{"formula": "gas-phase electron-impact dissociative ionization BiS + e⁻ → S⁺ + Bi + 2e⁻", "xc": "CCSD(T)//ωB97X-D3(BJ)", "remark": "not checked against measurements", "0 K thermochemical limit for the reaction [eV]": 13.41}
{"formula": "bare Mo(110) surface", "case": "reaction Ta(NtBu)(NMe2)3 → Ta(NtBu)(NMe2)2* + NMe2* (Ta(NtBu)(NMe2)3 = (tert-butylimido)tris(dimethylamido)tantalum), 1.12 nm² cell, gas at 10 Pa", "xc": "transition-state theory on rev-vdW-DF2//r2SCAN+rVV10", "remark": "this method missed its lab check on sticking probabilities", "log10 of the forward rate constant from the adsorbed state (s⁻¹) at 250 °C": 11.2}
{"formula": "amorphous Al2O3 surface with an OH density of 7.2 nm⁻²", "case": "reaction O-H* + HfCl4 → O-HfCl3* + HCl at a full inhibitor layer of ethanol (bound by EtOH + OH* → C2H5O* + H2O; 5.4 per nm²), 1.11 nm² cell, gas at 10 Pa", "xc": "transition-state theory on rev-vdW-DF2//r2SCAN+rVV10", "remark": "not checked against measurements; one patch of a glass that a learned potential made; the slab has a lower form; with estimated vibrations", "log10(r_net / s⁻¹) per site at 150 °C, competing reactions neglected": -4.7, "log10(r_net / s⁻¹) per site at 250 °C, competing reactions neglected": -3.9, "log10(r_net / s⁻¹) per site at 350 °C, competing reactions neglected": -3.2}
{"formula": "HfO2 in the monoclinic P21/c phase", "case": "clamped to the polar phase's (101) plane at -3% biaxial strain, in its own lowest orientation", "xc": "r2SCAN+rVV10", "remark": "the monoclinic phase is strongly distorted", "Bader charge of Hf (average) [e]": 2.73, "Bader charge of O (average) [e]": -1.36}
{"formula": "α-cristobalite SiO2(101) with an F coverage of 4.9 nm⁻²", "case": "ligand transfer F* + BBr3 → Br* + BFBr2, which hands Br to a top Si atom (originally bonded to 3 O and 1 F), 1.63 nm² cell", "xc": "HSE06-D3(BJ)//r2SCAN+rVV10", "remark": "r2SCAN+rVV10 missed its lab check on barriers", "forward activation barrier starting from the adsorbed reactant [eV]": 1.41, "apparent activation barrier relative to the separated reactants [eV]": 0.98, "E_a,rev (from the adsorbed products) [eV]": 1.52, "overall energy barrier, desorption included (largest energy rise from any state to any later state) [eV]": 1.41}
{"formula": "the reaction TiH(NH)F* → Ti(NH)F* + H* on N/Ti-terminated TiN(100)", "xc": "rev-vdW-DF2", "remark": "this method puts whole depositions too far uphill", "reaction energy with each species adsorbed separately [eV]": 1.04}
{"formula": "CuAl2", "sg": "I4/mcm", "case": "free-standing 0.5 nm thick (100) film, 5 atomic layers, both faces Al-terminated and cut 1.09 Å above the next Al layer", "xc": "RPBE on rescaled r2SCAN geometries", "remark": "not checked against measurements", "energy per atom relative to the bulk crystal at 0 K (excess atoms referenced to Al metal) [eV atom⁻¹]": 0.425, "excess energy per unit nominal surface area at 0 K with metallic aluminum as the reference for surplus atoms [J m⁻²]": 1.14}
{"formula": "surface decomposition of SiIOCH(CH3)2* to SiOCH(CH3)2* + I* on the Si termination of TiSi2(111) in the C54 phase", "xc": "r2SCAN+rVV10//rev-vdW-DF2", "remark": "not checked against measurements", "reaction energy with each species adsorbed separately [eV]": 0.06}